First-principles data

With r2SCAN, we obtain for Ba3Ti/a-ZrO2 (remark: a learned potential made the glass; this method failed a lab check: effective work function on HfO₂) an effective work function of 3.53 eV.
Calculations on Al3Zn/a-HfO2 with r2SCAN (remark: a learned potential made the glass; this method failed a lab check: effective work function on HfO₂) yield an effective work function of 3.50 eV.
With r2SCAN, we obtain for Ta3Y on amorphous HfO2 (remark: a learned potential made the glass; this method failed a lab check: effective work function on HfO₂) an effective work function of 3.37 eV.
Calculations on AuPd/a-HfO2 with r2SCAN (remark: a learned potential made the glass; this method failed a lab check: effective work function on HfO₂) yield an effective work function of 5.08 eV.
Calculations on GaW on amorphous Al2O3 with r2SCAN (remark: a learned potential made the glass; this method failed a lab check: effective work function on HfO₂) yield an effective work function of 4.11 eV.
With r2SCAN, we obtain for HfIn/a-Al2O3 (remark: a learned potential made the glass; this method failed a lab check: effective work function on HfO₂) an effective work function of 3.79 eV.
With r2SCAN, we obtain for AlAu/a-SiO2 (remark: a learned potential made the glass) an effective work function of 4.16 eV, a work function of the parted electrode of 4.45 eV and a unrelaxed work of separation of 0.748 J/m².
With r2SCAN, we obtain for Ir3Cr/a-HfO2 (remark: a learned potential made the glass; this method failed a lab check: effective work function on HfO₂) an effective work function of 4.59 eV.
Calculations on W3Tc/a-ZrO2 with r2SCAN (remark: a learned potential made the glass; this method failed a lab check: effective work function on HfO₂) yield an effective work function of 4.06 eV.
With r2SCAN, we obtain for Ta3Ti/a-Al2O3 (remark: a learned potential made the glass; this method failed a lab check: effective work function on HfO₂) an effective work function of 3.82 eV.
With r2SCAN, we obtain for Co3Cr/a-Al2O3 (remark: a learned potential made the glass; this method failed a lab check: effective work function on HfO₂) an effective work function of 4.43 eV.
With r2SCAN, we obtain for HfNi/a-HfSiO4 (remark: a learned potential made the glass; this method failed a lab check: effective work function on HfO₂) an effective work function of 3.98 eV.
Calculations on Hf3Ni/a-SiO2 with r2SCAN (remark: a learned potential made the glass) yield an effective work function of 3.66 eV, a work function of the parted electrode of 3.49 eV and a unrelaxed work of separation of 3.10 J/m².
With r2SCAN, we obtain for BaPb/a-ZrO2 (remark: a learned potential made the glass; this method failed a lab check: effective work function on HfO₂) an effective work function of 3.56 eV.
With r2SCAN, we obtain for AgNb on amorphous SiO2 (remark: a learned potential made the glass) an effective work function of 3.79 eV, a work function of the parted electrode of 3.93 eV and a unrelaxed work of separation of 0.268 J/m².
With r2SCAN, we obtain for Fe3Tc/a-Al2O3 (remark: a learned potential made the glass; this method failed a lab check: effective work function on HfO₂) an effective work function of 4.32 eV.
Calculations on LaTc/a-SiO2 with r2SCAN (remark: a learned potential made the glass) yield an effective work function of 3.02 eV, a work function of the parted electrode of 2.67 eV and a unrelaxed work of separation of 2.15 J/m².
With r2SCAN, we obtain for HfSi3/a-Al2O3 (remark: a learned potential made the glass; this method failed a lab check: effective work function on HfO₂) an effective work function of 4.02 eV.
Calculations on Pt3Sb/a-ZrO2 with r2SCAN (remark: a learned potential made the glass; this method failed a lab check: effective work function on HfO₂) yield an effective work function of 4.76 eV.
With r2SCAN, we obtain for Al3Tl on amorphous HfSiO4 (remark: a learned potential made the glass; this method failed a lab check: effective work function on HfO₂) an effective work function of 3.90 eV.
Calculations on cobalt/a-HfSiO4 with r2SCAN (remark: a learned potential made the glass; this method failed a lab check: effective work function on HfO₂) yield an effective work function of 4.47 eV.
Calculations on Ir3Mg/a-HfO2 with r2SCAN (remark: a learned potential made the glass; this method failed a lab check: effective work function on HfO₂) yield an effective work function of 4.10 eV.
Calculations on Zr3Mn/a-HfO2 with r2SCAN (remark: a learned potential made the glass; this method failed a lab check: effective work function on HfO₂) yield an effective work function of 3.58 eV.
With r2SCAN, we obtain for Ca3V/a-Al2O3 (remark: a learned potential made the glass; this method failed a lab check: effective work function on HfO₂) an effective work function of 3.35 eV.